## ordered InSiTe2.5S0.5, 2D sheet
HSE06 results
mean nearest-neighbour distance: 2.460 Å
height difference Δz between the highest and lowest atoms: 3.814 Å
lattice parameter a: 6.901 Å
lattice parameter b: 12.08 Å
average distance between each Te atom and its closest neighbour: 2.505 Å
average distance between each S atom and its closest neighbour: 2.129 Å